[PBE+D3(BJ)] In2Ga2AlP5 (R3m), at 1 GPa: hole effective mass (harmonic mean over directions) = 0.223 m0
[PBEsol] ZnCdSSe (Pm), -2% uniaxial strain along [010]: hole effective mass (harmonic mean over directions) = 0.230 m0
[PBE] La3O6Y (R-3), -1% equibiaxial strain in (0001) (remark: doubtful): hole effective mass (harmonic mean over directions) = 2.788 m0
[mBJ] AlSb (F-43m), +1.5% equibiaxial strain in (110): hole effective mass (harmonic mean over directions) = 0.215 m0 [experimental value: unstrained AlSb (F-43m): hole mass = 0.4 m_e (mean value)]
[mBJ] HfO9Sn2Sr3 (P4/mmm): hole effective mass (harmonic mean over directions) = 1.905 m0
[PBE] Al4InN6Sc (Cm) (remark: doubtful): hole effective mass (harmonic mean over directions) = 1.338 m0
[r²SCAN] Zn4Sn2SiGeN8 (P1): hole effective mass (harmonic mean over directions) = 0.488 m0
[optB86b-vdW] LuNbO4 (P-4m2): hole effective mass (harmonic mean over directions) = 1.476 m0
[RPBE] Al2Ga2InSb5 (Cm): hole effective mass (harmonic mean over directions) = 0.065 m0
[PBEsol] ordered Ge0.5Si0.5O2 (Pmn21): hole effective mass (harmonic mean over directions) = 1.270 m0
[PBE] HfZrSiO6 (P3m1) (remark: doubtful): hole effective mass (harmonic mean over directions) = 1.373 m0
[optB88-vdW] La2O2Se (P-3m1), [0001] axis strained uniaxially by +1%: hole effective mass (harmonic mean over directions) = 0.870 m0
[PBE] Br5CdClCs2Sn (Amm2): hole effective mass (harmonic mean over directions) = 0.223 m0
[vdW-DF-C09] AlAs2In3P2 (Cm), +1% equibiaxial strain in (001): hole effective mass (harmonic mean over directions) = 0.126 m0
[PBE] α-N4Si3 (P31c), +1% equibiaxial strain in (0001) (remark: doubtful): hole effective mass (harmonic mean over directions) = 1.371 m0, energy relative to the unstrained structure = 3.018 meV per atom
[PBE] Pb2ZrTiO6 (Fm-3m): hole effective mass (harmonic mean over directions) = 0.439 m0
[PBE] inverse spinel Ga2MgO4 (Imma), [010] axis strained uniaxially by -1.6% (remark: doubtful): hole effective mass (harmonic mean over directions) = 0.868 m0
[r²SCAN] Al2GaN6Sc3 (Cm) (remark: doubtful): hole effective mass (harmonic mean over directions) = 8.332 m0
[PBEsol] Mg2SnGeN4 (Pc), +2% biaxial strain in the (001) plane: hole effective mass (harmonic mean over directions) = 0.564 m0, energy relative to the unstrained structure = 7.592 meV per atom, direction-averaged in-plane stress σip (positive for tension) = 4.873 GPa
[PBE] AlAs3Sr3 (Cmce), [100] axis strained uniaxially by -4.5%: hole effective mass (harmonic mean over directions) = 0.445 m0, energy relative to the unstrained structure = 13.71 meV per atom, uniaxial tensile stress (negative in compression) = -3.454 GPa
[PBEsol] ordered GaP0.5As0.5 (Cm), -3% equibiaxial strain in (100): hole effective mass (harmonic mean over directions) = 0.173 m0, energy relative to the unstrained structure = 21.28 meV per atom, direction-averaged in-plane stress σip (positive for tension) = -5.327 GPa
[PBE+D3(BJ)] F4Sn (I4/mmm), 2 GPa (remark: doubtful): hole effective mass (harmonic mean over directions) = 3.130 m0
[PBEsol] BaHfO6SrTi (P4/nmm), -0.75% equibiaxial strain in (001) (remark: doubtful): hole effective mass (harmonic mean over directions) = 1.276 m0
[PBE] CsHf2InO6 (P4/mmm), 3 GPa (remark: doubtful: the gap is so narrow that the bands may be inverted): hole effective mass (harmonic mean over directions) = 2.175 m0